[band alignment in DD-RSH-CAM (as a correction to r2SCAN+rVV10)] C2N2 (Pbca), (001) surface, against: Si (remark: about 0.5 eV less on a face of like energy): barrier for electrons from silicon by DD-RSH-CAM = 1.84 eV, limiting barrier from silicon by DD-RSH-CAM = 1.84 eV